crystal; symmetry; system; functional; surface energy [J/m2]
Si39C41; C2; (001) surface; r2SCAN; 2.8